{"formula": "ZrCl4", "sg": "P2/c", "case": "+1.2% (010) biaxial strain", "xc": "PBE+D3(BJ)", "strain energy per atom [meV per atom]": 0.376, "average in-plane stress (tensile positive) [GPa]": 0.301}